Calculated properties

MgSc2O4 (Fd-3m, no. 227) was studied in r2SCAN, where its magnetic moment equals 0.0 μB per atom.
Within r2SCAN, V3ReOs (R3m, no. 160) is found to have a magnetic moment of 0.0 μB per atom.
Within r2SCAN, Li3Tl5Sb (P63/mcm, no. 193) is found to have a magnetic moment of 0.0 μB per atom.
Within r2SCAN, LiAuS (Fddd, no. 70) is found to have a magnetic moment of 0.0 μB per atom.
Within r2SCAN, UReB4 (Cmmm) is found to have a magnetic moment of 0.0 μB per atom.
BaMgGa (P-62m, no. 189) was studied in r2SCAN, where its magnetic moment equals 0.0 μB per atom.
Within r2SCAN+rVV10, Nb2VRu3 (Pmma, no. 51) is found to have a magnetic moment of 0.0 μB per atom.
Cu4HfS4 (I-42m) was studied in r2SCAN+rVV10, where its magnetic moment equals 0.0 μB per atom.
Within r2SCAN+rVV10, InBr (I41/amd, no. 141) is found to have a magnetic moment of 0.0 μB per atom.
Rb6OSe2 (P-3, no. 147) was studied in r2SCAN+rVV10, where its magnetic moment equals 0.0 μB per atom.
LuRuZn2 (Fm-3m) was studied in r2SCAN, where its magnetic moment equals 0.0 μB per atom.
Within r2SCAN+rVV10, HfMoTe (P4/nmm, no. 129) is found to have a magnetic moment of 0.0 μB per atom.
SrTl3 (Fm-3m, no. 225) was studied in PBEsol, where its magnetic moment equals 0.0 μB per atom.
ScNbGaC (P-6m2) was studied in r2SCAN, where its magnetic moment equals 0.0 μB per atom.
NaLi3Bi2 (P63/mmc) was studied in r2SCAN, where its magnetic moment equals 0.0 μB per atom.
Within r2SCAN, Li4MgTiAl2 (R-3m, no. 166) is found to have a magnetic moment of 0.0 μB per atom.
YZn2SbO6 (R3, no. 146) was studied in HSE06, where its magnetic moment equals 0.0 μB per atom.
Within r2SCAN+rVV10, Cs2AgF3 (Immm, no. 71) is found to have a magnetic moment of 0.0 μB per atom.
La2Ir2Si2I (I4/mmm, no. 139) was studied in r2SCAN+rVV10, where its magnetic moment equals 0.0 μB per atom.
Within PBEsol, Mg4Pt4Ag2Ge5 (I-4, no. 82) is found to have a magnetic moment of 0.0 μB per atom.
K4MgGa5 (Imm2, no. 44) was studied in r2SCAN, where its magnetic moment equals 0.0 μB per atom.
TaW2B2 (P4/mbm, no. 127) was studied in r2SCAN, where its magnetic moment equals 0.0 μB per atom.
Within r2SCAN, SrAl2Ge2 (P-3m1, no. 164) is found to have a magnetic moment of 0.0 μB per atom.
CaCu5-type SrCu5 was studied in r2SCAN, where its magnetic moment equals 0.0 μB per atom.